Computed values

| Formula | Theory | Electronic DOS in a window of about ±0.2 eV centered on the Fermi energy [states/eV per atom] | Average band velocity magnitude at E_F [10⁵ m/s] |
|---|---|---|---|
| α-titanium | LDA | 1.059 | 2.495 |